First-principles data

When Tl substituting for In (site 2 of 2) in YSc2In3Te6 in C2/m (1 in 9) is calculated with r2SCAN, the theoretical gap between filled and empty levels is 0.000 eV.
We ran SCAN on neutral interstitial N in Mg15Bi in P-6m2, hexagonal (Bi-rich limit, 32-atom supercell) (remark: doubtful: it includes the strain energy of another functional's geometry) and found that its formation energy is -1.93 eV.
When Si substituting for C in Ti3AlC in Pm-3m (1 in 8) is calculated with LDA, the density of states within about 0.4 eV of the Fermi level is 0.752 states/eV per atom.
When InAlGaN3 in Pmn2_1, orthorhombic is calculated with LDA (remark: doubtful: it includes the strain energy of another functional's geometry), the formation energy is -1.02 eV/atom.